Formula	Space group	System	Theory	Remark	Result
perovskite CrGdO3	-	(100) face, 11.0 Å slab	r2SCAN	not the ground state	CBM depth below vacuum 3.22 eV
SnIn4Te5	I4/mmm	(100) face, 4.4 Å slab	r2SCAN	-	CBM depth below vacuum 4.29 eV
SnGaZn2Pd4	P4/mmm	Cd dopant on a Zn site (Cd_Zn) (14-fold site), 1/8 substitution	PBEsol	-	DOS near EF (about ±0.4 eV) 0.378 states/eV per atom
ZrMgO3	R-3	(11-20) face, 5.3 Å slab	OFR2	-	CBM depth below vacuum 2.48 eV
ZnLaPS	R-3m	-	PBEsol	-	bulk modulus K 66 GPa
ordered Ta0.75Nb0.25W	Pmmm	Sc dopant on a Nb site (Sc_Nb), 1/4 substitution	r2SCAN	-	DOS near EF (about ±0.4 eV) 0.796 states/eV per atom
NbMo2WC4	Imm2	-	r2SCAN	-	volumetric mass density 10.04 g/cm³; average distance from each atom to its closest neighbor 2.184 Å; lattice constant a 5.681 Å; unit-cell parameter b 5.884 Å; lattice parameter c 10.23 Å; average nearest-neighbor distance around Nb (CN = 6) 2.253 Å
KLiCu2Br4	I222	-	r2SCAN+D3(BJ)-ATM	-	calculated max. energy gap near EF 2.244 eV; calculated occupied-unoccupied gap 2.244 eV
BiMgO3	R-3	(11-20) face, 11.1 Å slab	r2SCAN	-	E_surf 0.88 J m-2
LuLi2KSb2	P-3m1	Hf dopant on a Lu site (Hf_Lu), 1/4 substitution	HSEsol	-	calculated max. energy gap near EF 0.483 eV; calculated occupied-unoccupied gap 0.000 eV; total spin magnetic moment of the cell 1 Bohr magnetons; max. atomic spin moment ms 0.450 Bohr magnetons
L10 FeNi	-	Mn dopant on a Ni site (Mn_Ni), 1/16 substitution	PBEsol	doubtful	DOS near EF (about ±0.4 eV) 0.861 states/eV per atom; degree of spin polarisation around EF -16.91 %; total spin magnetic moment of the cell 45.61 Bohr magnetons; max. atomic spin moment ms 2.604 Bohr magnetons
GaZr4C2	Cmcm	neutral Zr-site vacancy (V_Zr) (4-fold site), simulation box of 42 atoms	r2SCAN+SOC	-	DOS near EF (about ±0.4 eV) 0.484 states/eV per atom
TiPdCuIn	F-43m	neutral Ti-on-Cu antisite, 32-atom cell	HSE06	-	DOS near EF (about ±0.4 eV) 0.399 states/eV per atom
Pt8Mn	I4/mmm	neutral Mn-on-Pt antisite (Mn_Pt) (next to 2 Mn and 10 Pt), in the platinum-rich limit, using a cell of 27 atoms	MACE-MPA-0 (machine-learned potential)	-	defect formation enthalpy ΔHf 0.54 eV
Ta5Sb4	I4/m	neutral Ta-site vacancy (V_Ta) (13-fold site), simulation box of 27 atoms	r2SCAN+SOC	-	DOS near EF (about ±0.4 eV) 0.443 states/eV per atom
Hf10Pd5Pt	P4/mmm	middle pair	r2SCAN	-	DOS near EF (about ±0.4 eV) 0.699 states/eV per atom; defect–defect interaction energy (negative if attractive) 0.001 eV
Ru3W	I4/mmm	(100) face, 5.7 Å slab	HSE06	-	DOS near EF (about ±0.2 eV) 0.722 states/eV per atom
Al2Ga2NP3	Cm	(010) face, 9.1 Å slab	r2SCAN	doubtful: the cell isn't fully relaxed	calculated band gap 1.37 eV
In3AlAsSb3	P3m1	Sn substituting for Al, 1 in 4	PET-MAD-S 1.6 (machine-learned potential)	-	energy of substitution 0.68 eV
ordered NbAs0.125P0.875	Cmm2	-	r2SCAN	-	DOS near EF (about ±0.4 eV) 0.240 states/eV per atom
Ta2ZrC3	C2/c	-	r2SCAN	-	minimum atomic pair distance r_min 2.221 Å
Ti4HfN4	I4/m	-	SevenNet-0 (machine-learned potential)	-	elastic constant C44 95.25 GPa; Poisson's ratio νH in the Hill approximation 0.293; polycrystalline longitudinal sound velocity 7.429 km s⁻¹; isotropic aggregate VS 4.019 km s⁻¹; θD from the mean sound velocity 599.2 K
FeCsS2O8	P-3	neutral S-site vacancy (V_S), 36-atom supercell, referenced to the pure elements	r2SCAN	not the ground state	defect formation enthalpy ΔHf 9.10 eV
ordered Mg0.5Hg0.5Te	P3m1	(11-20) face, 9.2 Å slab	HSE06	-	CBM depth below vacuum 3.75 eV
AgCr2S4	I4_1/amd	-	HSE06	-	DOS near EF (about ±0.4 eV) 0.259 states/eV per atom; degree of spin polarisation around EF 50.73 %; max. atomic spin moment ms 2.915 Bohr magnetons
AlZnZr2	-	(010) slab, film thickness ~8 Å, plane indexed on the ordered lattice	optB88-vdW	-	DOS near EF (about ±0.2 eV) 1.267 states/eV per atom
RbCuCl3	I4/mcm	(100) surface, 14.1 Å film	PBEsol	doubtful: the k-mesh, or the interpolation on it, may be too coarse	DOS near EF (about ±0.2 eV) 0.133 states/eV per atom
MnAu5In	P4/mmm	Mg substituting for In, 1 in 4	HSE06	-	DOS near EF (about ±0.4 eV) 0.291 states/eV per atom; degree of spin polarisation around EF -6.54 %; total spin magnetic moment of the cell 19.08 Bohr magnetons; max. atomic spin moment ms 4.605 Bohr magnetons
PdRu5Zr6	Immm	-	r2SCAN+rVV10	-	DOS near EF (about ±0.4 eV) 0.542 states/eV per atom
Pb3SrS4	Cmmm	P dopant on a S site (P_S) (next to 5 Pb and 1 Sr), 1/16 substitution	vdW-DF2	doubtful: it includes the strain energy of another functional's geometry	energy of substitution 2.72 eV
Ge6SSe2Te3	P1	neutral Te-site vacancy (V_Te) (site 1 of 3), 24-atom supercell, referenced to the pure elements	LDA	doubtful: it includes the strain energy of another functional's geometry	defect formation enthalpy ΔHf 2.50 eV
Ga2TaTi3C2	P3m1	-	PBEsol	without LO-TO splitting	highest Γ-point phonon frequency 684 cm⁻¹